Calculated properties

In6P4AsSb (P3m1) (-1% biaxial strain in the (0001) plane) was studied in DFT-r2SCAN, where its unit-cell edge length a equals 4.220 Å, its lattice parameter c equals 21.23 Å, its ρ equals 5.121 g/cm3, its mean nearest-neighbour distance equals 2.590 Å, its distance from indium to the closest atom in its first coordination shell equals 2.562 Å and its longest In–neighbour distance in the first coordination sphere equals 2.830 Å.

MnNi<sub>3</sub>Cu<sub>3</sub> (I4mm) was studied in PBEsol+DMFT, where its largest lasting magnetic moment of any d shell in the paramagnetic regime equals 3.106 Bohr magnetons and its maximum equal-time d-shell moment equals 3.359 Bohr magnetons.